formula, case, method, remark, result
adsorbed CCHC(O)CHC on Rh(211), -, r²SCAN+rVV10//rev-vdW-DF2, the same calculation in rev-vdW-DF2 missed its lab check; the slab's lower magnetic state isn't used, "formation energy (against CH4(g), H2O(g) and H2(g)) 5.86 eV"
one N atom replacing one O atom in a-InGaZnO4 cooled at a rate of 3 K ps⁻¹, "n-type limit (EF at the CBM), chemical potentials set by ½N2 and ½O2, original first shell of the O site: Ga at 1.85 Å, Zn at 2.03, 2.07 and 2.09 Å", HISS, "a learned potential made the glass; not checked against measurements, and a related check on crystals missed; one site in one model", formation energy (charge +1) 5.95 eV; formation energy (charge -1) 3.34 eV
CH2(ads) on Ru(0001) with an initial EtCp coverage of 1.9 per nm², supercell area of 1.59 nm², rev-vdW-DF2, this method missed its lab check on clean surfaces, formation energy (against CH4(g) and H2(g)) 0.51 eV
adsorbed CH2CCHC(CH2)O on Mo(111), -, optB88-vdW//rev-vdW-DF2, the same calculation in rev-vdW-DF2 missed its lab check, "formation energy (against CH4(g), H2O(g) and H2(g)) 3.07 eV"
Ir(CO)3 adsorbed on Ir(111), -, RPBE//rev-vdW-DF2, the same calculation in rev-vdW-DF2 missed its lab check, "formation energy (against Ir(s), CH4(g), H2O(g) and H2(g)) 4.57 eV"